Calculated properties

NaTlCa₂Cl₈ [P2/m, No. 10] | r²SCAN+rVV10 | VB1–VB2 splitting 0.08 eV
CdSbAsO₆ [P3̄1c, No. 163] | r2SCAN | VB1–VB2 splitting 0.00 eV
Li5CoH8 [Cmmm] | r2SCAN | VB1–VB2 splitting 0.06 eV
AuSbTe [C2/c] | r²SCAN+rVV10 | VB1–VB2 splitting 0.07 eV
Al₂S₃ [Cc, No. 9] | r2SCAN | VB1–VB2 splitting 0.73 eV
Cs₃Ge₂Br₅Cl₂ [I4/mmm, No. 139] | r²SCAN+rVV10 | VB1–VB2 splitting 0.42 eV
C₁₄H₁₀ClP [P2₁, No. 4] | r²SCAN+rVV10 | VB1–VB2 splitting 0.00 eV
Rb₂CaP₂O₆ [R3̄m, No. 166] | r2SCAN | VB1–VB2 splitting 0.60 eV
CsRb₂CdBr₅ [I4/mcm, No. 140] | r²SCAN+rVV10 | VB1–VB2 splitting 0.01 eV
Ba₈Bi₄O₁₇ [I4mm, No. 107] | r2SCAN | VB1–VB2 splitting 0.95 eV
Rb₂Ac₂HfS₆ [C2/m, No. 12] | r²SCAN+rVV10 | VB1–VB2 splitting 0.01 eV
C18H10O4 [P-1] | r²SCAN+rVV10 | VB1–VB2 splitting 1.54 eV